W₃MoSi₈ (Cmmm) by LDA -> computed energy band gap 0.0 eV
PbNi₂Cl₆ (P-31m) by MACE-MPA-0 (machine-learned potential) -> enthalpy of formation -0.9 eV per atom
Ta₄CrW₃N₄ (I4mm), (001) biaxial strain, ε = +1.5% by r2SCAN -> DOS near E_F (about ±0.4 eV) 0.302 states/eV per atom, E(ε) − E(0) 10.86 meV atom⁻¹, mean in-plane stress σ_∥ (positive = tensile) 9.554 GPa
CaLaAuSSe₂ (Cmcm) by r2SCAN -> maximum first-shell bond length around gold 2.604 Å
Cu₂PbSeS₂ (Cc) by AM05 (remark: doubtful: it includes the strain energy of another functional's geometry) -> enthalpy of formation -0.2 eV per atom
SNF3 (Pnma), at 2 GPa by r2SCAN+D3(BJ) -> directionally averaged hole effective mass (harmonic mean) 2.353 m₀
LiCd2GaSe4 (I-4) by r2SCAN -> volume 26 Å^3/atom
LaVS₄ (I4₁/a) by r2SCAN -> θ_D from the mean sound velocity 252.6 K